Computed values

Crystal & Space group & Case & Theory & Remark & Result \\
\hline
gallium arsenide GaAs & F-43m & ordered alloy with Si substituting for 1 of 8 Ga atoms, Ga7SiAs8 (F-43m), uncharged cell, stretched in the [111] direction with all other strains free to relax & r2SCAN meta-GGA & - & volume strain εV in tension at ε = 15% 10.1 %; volume strain εV in tension at ε = 17.5% 12.4 %; volume strain εV in tension at ε = 18.8% 13.6 %; volume strain εV in tension at ε = 20% 14.9 % \\
Pt & Fm-3m & in shear on (111) along [1-10], other stresses relaxed & r2SCAN meta-GGA & a lower, probably false magnetic state was set aside & shear-induced dilatation at 7% shear strain 0.2 % \\